Formula, Symmetry, Functional, Result
Ag5InCl12, P-1, r2SCAN+rVV10, "electrons per atom (filled shells, Ag 4d) 9.6; band centre from the valence band top (filled shells, Ag 4d) -3.10 eV; electrons per atom (filled shells, In 5s) 0.8; band centre from the valence band top (filled shells, In 5s) -7.24 eV; electrons per atom (filled shells, In 5p) 1.4; electrons per atom (filled shells, Cl 3p) 5.4"
intermetallic Sr3PtBi3, C2/m, r2SCAN+rVV10, "electrons per atom (filled shells, Pt 5d) 9.3; band centre from the Fermi level (filled shells, Pt 5d) -2.99 eV; electrons per atom (filled shells, Bi 6s) 1.8; band centre from the Fermi level (filled shells, Bi 6s) -11.01 eV; electrons per atom (filled shells, Bi 6p) 4.2; band centre from the Fermi level (filled shells, Bi 6p) -2.46 eV"
intermetallic Hf2Pd9Bi, P4/mmm, r²SCAN, "electrons per atom (filled shells, Hf 5d) 2.7; band centre from the Fermi level (filled shells, Hf 5d) -3.64 eV; electrons per atom (filled shells, Pd 4d) 9.3; band centre from the Fermi level (filled shells, Pd 4d) -3.42 eV; electrons per atom (filled shells, Bi 6s) 1.7; band centre from the Fermi level (filled shells, Bi 6s) -11.53 eV"
intermetallic Pd2Au2Zn3, C2/m, r²SCAN, "electrons per atom (filled shells, Pd 4d) 9.6; band centre from the Fermi level (filled shells, Pd 4d) -3.16 eV; electrons per atom (filled shells, Au 5d) 9.8; band centre from the Fermi level (filled shells, Au 5d) -4.87 eV; electrons per atom (filled shells, Zn 3d) 10; band centre from the Fermi level (filled shells, Zn 3d) -7.60 eV"
intermetallic Pd7Pt2In3, Fmmm, r²SCAN, "electrons per atom (filled shells, Pd 4d) 9.4; band centre from the Fermi level (filled shells, Pd 4d) -2.66 eV; electrons per atom (filled shells, Pt 5d) 9.1; band centre from the Fermi level (filled shells, Pt 5d) -2.70 eV; electrons per atom (filled shells, In 5s) 1.1; band centre from the Fermi level (filled shells, In 5s) -6.30 eV"
AuSb2Se, Pmmm, r²SCAN, "electrons per atom (filled shells, Au 5d) 9.6; band centre from the Fermi level (filled shells, Au 5d) -4.81 eV; electrons per atom (filled shells, Sb 5s) 1.9; band centre from the Fermi level (filled shells, Sb 5s) -9.21 eV; electrons per atom (filled shells, Sb 5p) 3.1; band centre from the Fermi level (filled shells, Sb 5p) -3.66 eV"
olivine iron thiosilicate, -, r²SCAN, "electrons per atom (filled shells, Fe 3d) 6.4; band centre from the valence band top (filled shells, Fe 3d) -3.11 eV; electrons per atom (filled shells, Si 3p) 2.2; electrons per atom (filled shells, S 3p) 4.8; band centre from the valence band top (filled shells, S 3p) -3.97 eV"
La2AcGaN4 (lanthanum actinium gallium nitride), Cmcm, r²SCAN, "electrons per atom (filled shells, Ga 4p) 1.0; band centre from the valence band top (filled shells, Ga 4p) -3.10 eV; electrons per atom (filled shells, Ac 6d) 1.3; band centre from the valence band top (filled shells, Ac 6d) -2.12 eV; electrons per atom (filled shells, Ac 5f) 0.4; band centre from the valence band top (filled shells, Ac 5f) -2.11 eV"